Simulation summary

LDA gives sulfur incorporated on the bromine sublattice in orthorhombic InBr in No. 63 (1 in 12) (remark: doubtful: it includes the strain energy of another functional's geometry) a substitution energy E_sub of 0.9 eV.

PBEsol gives silicon incorporated on the germanium sublattice in rhombohedral ZnAg2Li4Ge in No. 160 (1 in 4) (remark: doubtful) a substitution energy E_sub of 0.2 eV.

LAK gives bismuth incorporated on the germanium sublattice (site 2 of 6) in trigonal PbSi5Ge6 in No. 156 (1 in 18) (remark: doubtful: it includes the strain energy of another functional's geometry) a substitution energy E_sub of 1.7 eV.

r2SCAN+D4 gives Cl substituting for Se in antifluorite Li2Se in Fm-3m (1 in 16) a substitution energy E_sub of 1.5 eV.

r2SCAN predicts that lead incorporated on the aluminum sublattice in tetragonal Al2AgCo in No. 123 (1 in 16) has a substitution energy E_sub of 2.6 eV.

PBE gives Ge substituting for Ga (site 2 of 3) in Y2CuGa8 in Cmmm (1 in 24) a substitution energy E_sub of 0.1 eV.

r2SCAN gives fluorine incorporated on the oxygen sublattice (site 4 of 4) in monoclinic ZnMg7O8 in No. 10 (1 in 16) a substitution energy E_sub of 2.8 eV.

r2SCAN predicts that Sb substituting for Si in MoSiC2 in P63mc (1 in 8) has a substitution energy E_sub of 3.0 eV.

SevenNet-l3i5 (machine-learned potential) gives a substitutional indium impurity in 2H-Ge (1 in 36) a substitution energy E_sub of 0.5 eV.

r2SCAN predicts that germanium incorporated on the gallium sublattice (site 4 of 4) in rhombohedral Ga4PAs3 in No. 160 (under -0.5% of biaxial strain in the (0001) plane ({111} on the underlying cubic axes), 1 in 16) (remark: doubtful: it includes the strain energy of another functional's geometry) has a substitution energy E_sub of 1.6 eV.

MACE-MPA-0 (machine-learned potential) predicts that aluminum incorporated on the zinc sublattice (site 2 of 2) in 4H-ZnS (under +1.6% of biaxial strain in the (0001) plane, 1 in 16) has a substitution energy E_sub of -0.4 eV.

r2SCAN predicts that gallium incorporated on the aluminum sublattice in w-AlN (under +2.4% of biaxial strain in the (0001) plane, 1 in 36) has a substitution energy E_sub of 1.9 eV.

PBE gives oxygen incorporated on the nitrogen sublattice in tetragonal Ga2NP in No. 115 (1 in 8) (remark: doubtful: it includes the strain energy of another functional's geometry) a substitution energy E_sub of -2.1 eV.

MACE-MPA-0+D3(BJ) (machine-learned potential) predicts that tin incorporated on the aluminum sublattice (site 1 of 5) in triclinic Al5InP6 in No. 1 (1 in 10) has a substitution energy E_sub of 1.2 eV.

r2SCAN predicts that sulfur incorporated on the oxygen sublattice in tetragonal CsO2 in No. 139 (under -2% of biaxial strain in the (001) plane, 1 in 16) has a substitution energy E_sub of -0.5 eV.

PET-OMat-S (machine-learned potential) predicts that zinc incorporated on the nickel sublattice in orthorhombic NiPtSi2 in No. 31 (1 in 8) has a substitution energy E_sub of 1.7 eV.